Compound  System  Method  Remark  Result
amorphous In-Ga-Zn oxide (In:Ga:Zn = 1:4:1)  H atom (neighbours Zn at 1.75 Å (which has 5 O), Ga at 2.13 Å (4 O); nearest O at 2.22 and 2.32 Å) with the most spin in its sphere at interstitial H (charge 0; as H on metal; nearest metals Zn at 1.7 Å, Ga at 2.1 Å, Ga at 2.6 Å, Ga at 2.7 Å and Ga at 3.1 Å)  HSE06 on r2SCAN geometries  a learned potential made the glass; this form is never the stable one in HSE06  s-like net spin within the atom's PAW radius 0.279 electrons
amorphous InGaZnO4 of low density (4.75 g/cm³)  In atom (neighbours O at 2.05, 2.12, 2.16 and 2.24 Å; nearest metal Ga at 2.98 Å; 1.83 Å from the defect) with the most spin in its sphere at an O vacancy (charge +1; the missing O was bonded to 3 In; nearest metals In at 1.8 Å, In at 2.0 Å, In at 2.2 Å, Zn at 3.2 Å and Zn at 3.4 Å)  r2SCAN  a learned potential made the glass; this form is never the stable one in HSE06  s-like net spin within the atom's PAW radius 0.078 electrons; l = 1 projected spin population in the atom's PAW augmentation sphere 0.076 electrons; local d spin magnetization in the PAW sphere 0.006 electrons
non-crystalline In–Ga–Zn oxide with [In]:[Ga]:[Zn] = 1:2:1  O atom (neighbours Ga at 1.84 Å (which has 4 O), Zn at 2.02 Å (4 O), In at 2.19 Å (6 O), In at 2.46 Å (5 O); 2.84 Å from the defect) at an O vacancy (charge +1; the missing O was bonded to 1 In, 1 Ga and 1 Zn; nearest metals In at 1.9 Å, Zn at 2.0 Å, Ga at 2.7 Å, Zn at 3.4 Å and Ga at 3.5 Å)  LAK on r2SCAN geometries  a learned potential made the glass; it may ionize in a larger cell; this form is never the stable one in HSE06  s-like net spin within the atom's PAW radius 0.010 electrons; l = 1 projected spin population in the atom's PAW augmentation sphere 0.054 electrons
gallium zinc oxide (amorphous, 1 Ga per 1 Zn)  O atom (neighbours Ga at 1.87 Å (which has 3 O), Ga at 1.93 Å (5 O), Zn at 2.10 Å (4 O), Zn at 2.21 Å (5 O); 2.3 Å from the defect) at an O vacancy (charge +1; the missing O was bonded to 1 Ga and 2 Zn; nearest metals Ga at 1.8 Å, Zn at 2.1 Å, Zn at 2.2 Å, Ga at 2.9 Å and Ga at 3.3 Å)  r2SCAN  a learned potential made the glass; this form is never the stable one in HSE06  s-like net spin within the atom's PAW radius 0.009 electrons; l = 1 projected spin population in the atom's PAW augmentation sphere 0.089 electrons
amorphous In-Ga-Zn oxide (In:Ga:Zn = 1:3:2)  Ga atom (neighbours O at 1.77, 1.80 and 1.88 Å; nearest metal Ga at 2.87 Å; 1.7 Å from the defect) at an O vacancy (charge +1; the missing O was bonded to 3 Ga; nearest metals Ga at 1.7 Å, Ga at 1.9 Å, Ga at 2.2 Å, Ga at 3.4 Å and Ga at 3.5 Å)  r2SCAN  a learned potential made the glass; this form is never the stable one in HSE06  s-like net spin within the atom's PAW radius 0.020 electrons; l = 1 projected spin population in the atom's PAW augmentation sphere 0.047 electrons; local d spin magnetization in the PAW sphere 0.015 electrons
indium gallium oxide (amorphous, 1 In per 5 Ga)  In atom (neighbours O at 2.04, 2.05, 2.23, 2.28, 2.40 and 2.48 Å; nearest metal Ga at 3.27 Å; 5.2 Å from the defect) at an O vacancy (charge +1; the missing O was bonded to 1 In and 2 Ga; nearest metals In at 2.0 Å, Ga at 2.0 Å, Ga at 3.1 Å, Ga at 3.1 Å and Ga at 3.5 Å)  r2SCAN  a learned potential made the glass; this form is never the stable one in HSE06  s-like net spin within the atom's PAW radius 0.003 electrons; l = 1 projected spin population in the atom's PAW augmentation sphere 0.001 electrons; local d spin magnetization in the PAW sphere 0.001 electrons
amorphous Ga-Zn oxide (Ga:Zn = 1:2)  Zn atom (neighbours O at 1.92, 1.95, 2.00 and 2.12 Å; nearest metal Zn at 2.77 Å; 5.04 Å from the defect) at an O vacancy (charge +1; the missing O was bonded to 1 Ga and 3 Zn; nearest metals Ga at 2.0 Å, Zn at 2.1 Å, Zn at 2.3 Å, Zn at 2.4 Å and Zn at 3.5 Å)  HSE06 on r2SCAN geometries  a learned potential made the glass; this form is never the stable one in HSE06  s-like net spin within the atom's PAW radius 0.003 electrons; l = 1 projected spin population in the atom's PAW augmentation sphere 0.003 electrons; local d spin magnetization in the PAW sphere 0.001 electrons
amorphous Ga2O3 (a-Ga2O3)  Ga atom (neighbours O at 1.82, 1.83, 1.87 and 1.88 Å; nearest metal Ga at 2.99 Å; 4.13 Å from the defect) at an O vacancy holding one H (charge 0; as H on metal; the missing O was bonded to 3 Ga; nearest metals Ga at 1.2 Å, Ga at 1.8 Å, Ga at 2.5 Å, Ga at 3.1 Å and Ga at 3.2 Å)  r2SCAN  a learned potential made the glass; this form is never the stable one in HSE06  s-like net spin within the atom's PAW radius 0.002 electrons; l = 1 projected spin population in the atom's PAW augmentation sphere 0.002 electrons; local d spin magnetization in the PAW sphere 0.001 electrons
amorphous In-Zn oxide (In:Zn = 1:1)  O atom (neighbours Zn at 1.96 Å (which has 4 O), Zn at 2.09 Å (4 O), In at 2.20 Å (6 O), In at 2.40 Å (6 O); H at 2.23 Å; 2.23 Å from the defect) at interstitial H (charge 0; as H on metal; nearest metals Zn at 1.7 Å, Zn at 1.9 Å, Zn at 2.5 Å, Zn at 3.1 Å and Zn at 3.1 Å)  r2SCAN  a learned potential made the glass; the structure isn't a minimum in HSE06; this form is never the stable one in HSE06  s-like net spin within the atom's PAW radius 0.006 electrons; l = 1 projected spin population in the atom's PAW augmentation sphere 0.112 electrons
non-crystalline In–Ga–Zn oxide with [In]:[Ga]:[Zn] = 10:1:1  O atom (neighbours Ga at 1.85 Å (which has 4 O), Zn at 2.17 Å (5 O), In at 2.18 Å (5 O); H at 2.24 Å; 2.24 Å from the defect) at interstitial H (charge 0; as H on metal; nearest metals Zn at 1.8 Å, In at 2.4 Å, Ga at 2.7 Å, In at 3.0 Å and Ga at 3.1 Å)  HSE06 on r2SCAN geometries  a learned potential made the glass; this form is never the stable one in HSE06  s-like net spin within the atom's PAW radius 0.007 electrons; l = 1 projected spin population in the atom's PAW augmentation sphere 0.156 electrons
indium gallium oxide (amorphous, 1 In per 2 Ga)  In atom (neighbours O at 2.13, 2.15, 2.15, 2.18, 2.25 and 2.35 Å; nearest metal Ga at 3.07 Å; 4.85 Å from the defect) at an O vacancy (charge +1; the missing O was bonded to 2 In and 1 Ga; nearest metals Ga at 1.7 Å, In at 2.0 Å, In at 2.3 Å, Ga at 3.4 Å and Ga at 3.4 Å)  HSE06 on r2SCAN geometries  a learned potential made the glass; this form is never the stable one in HSE06  s-like net spin within the atom's PAW radius 0.004 electrons; l = 1 projected spin population in the atom's PAW augmentation sphere 0.004 electrons; local d spin magnetization in the PAW sphere 0.002 electrons
amorphous In-Ga-Zn oxide (In:Ga:Zn = 2:1:2)  O atom (neighbours Zn at 1.90 Å (which has 3 O), In at 2.07 Å (5 O), In at 2.07 Å (4 O); 3.07 Å from the defect) at an O vacancy (charge +1; the missing O was bonded to 1 In and 3 Zn; nearest metals Zn at 1.6 Å, Zn at 1.9 Å, In at 2.5 Å, Zn at 3.2 Å and Zn at 3.5 Å)  HSE06 on r2SCAN geometries  a learned potential made the glass; this form is never the stable one in HSE06  s-like net spin within the atom's PAW radius 0.003 electrons; l = 1 projected spin population in the atom's PAW augmentation sphere 0.030 electrons